Computed values

compound, system, functional, remark, ΔEB(Si 2p) relative to the same atom in the defect-free system [eV]
Si(001) with an overlayer of SiO₂ (model 2), "Si atom (bonded to 1 O at 1.64 Å, 1 H at 1.65 Å and 2 Si at 2.33 to 2.35 Å; bonded to the added H; 2.8 Å into the Si from the interface) at an O vacancy with added H (charge +1; 1.3 Å into the Si from the interface) in a stack", r2SCAN ΔSCF on HSE06 geometries, atoms' shifts narrowly missed their lab check; one small model of the interface; the frozen core made Si's shifts 12% too large in test molecules, 0.98